TiTaCo2Al8 (Imm2), +3% (001) biaxial strain, out-of-plane dimension fixed / GGA-PBEsol (remark: doubtful) / E_strained − E_unstrained: 21.93 meV per atom
InGa3N3As (P3m1), +2.4% uniaxial deformation along [0001] / GFN1-xTB (tight binding) / E_strained − E_unstrained: 3.367 meV per atom / stress along the uniaxial loading direction (positive for tension): 2.758 GPa
LiCaN (Pnma), +2% (001) biaxial strain / vdW-DF / E_strained − E_unstrained: 5.087 meV per atom / half-trace of the in-plane stress tensor (compression negative): 2.654 GPa
CsSnI2Br (P4/mmm), +1.6% biaxial strain in the (001) plane / revPBE (remark: doubtful) / E_strained − E_unstrained: 2.827 meV per atom
ordered Sn0.5Ge0.5C7 (P-4m2), +1% (001) biaxial strain / MACE-MPA-0 (machine-learned potential) / E_strained − E_unstrained: 1.978 meV per atom / half-trace of the in-plane stress tensor (compression negative): 4.228 GPa
Mo3W5N8 (C2/m), +2.4% uniaxial strain along [001], other dimensions held / MACE-MPA-0 (machine-learned potential) / E_strained − E_unstrained: 16.69 meV per atom / stress along the uniaxial loading direction (positive for tension): 21.75 GPa
InSbNi2O6 (R3), +2% (0001) biaxial strain / MACE-MPA-0 (machine-learned potential) / E_strained − E_unstrained: 9.195 meV per atom / half-trace of the in-plane stress tensor (compression negative): 6.352 GPa
ordered CoGe0.5Si0.5 (P2_1), +4.5% [001]/[010] shear strain / GGA-PBEsol / E_strained − E_unstrained: 7.871 meV per atom / shearing stress: 4.953 GPa